DFT results

At the rev-vdW-DF2 level, solid Zr(C5H4Me)2Cl2 (molecular crystal, space group Pnma, 4 formula units per primitive cell, hypothetical packing copied from the Hf analogue) shows a mean distance between bonded zirconium and chlorine atoms of 2.462 Å, a mean distance between bonded zirconium and carbon atoms of 2.519 Å, a shortest C···H contact between neighbouring molecules of 2.67 Å, a shortest Cl···H contact between neighbouring molecules of 2.79 Å, a shortest Cl···C contact between neighbouring molecules of 3.54 Å and a shortest Zr···Cl contact between neighbouring molecules of 4.13 Å.
According to PBEsol on HSE06 geometries, a complex of oxygen-site nitrogen and an indium vacancy defect ($\mathrm{N_{O}}$–$\mathrm{Vac_{In}}$) in InGaZnO$_{4}$ (P2/m, No. 10) (Ga and Zn ordered in rows, charge 0, spin 1, on the In site with 6 O at a mean 2.19 Å and the O site with 1 Ga and 3 In at a mean 2.15 Å, about C1 symmetry, nucleus: In with 5 O at 2.09 to 2.26 Å and 1 N at 2.45 Å, 2.45 Å from the atom with the most spin) (remark: the isotropic part lacks core polarization) has an isotropic hyperfine coupling constant a$_{iso}$ for ¹¹⁵In of 203 MHz and an anisotropic ¹¹⁵In hyperfine interaction constant b (A∥ = a + 2b) of 11.1 MHz.